Calculated properties

Compound; Case; Theory; ²⁷Al quadrupolar coupling constant [MHz]; EFG asymmetry parameter η; Atomic spin population (Voronoi partitioning) [electrons]; Spin-up minus spin-down s occupation in the atom's PAW sphere [electrons]; Spin-up minus spin-down p occupation in the atom's PAW sphere [electrons]; d-orbital spin population in the atom's PAW sphere [electrons]
α-alumina; C_O-Ge_Al associate, charge +1, spin 1, about C1 symmetry, nucleus: Al with 5 O at 1.84 to 1.97 Å and 1 C at 1.98 Å, 1.98 Å from the atom with the most spin; HSE; -5.30; 0.60; 0.046; 0.004; 0.015; 0.012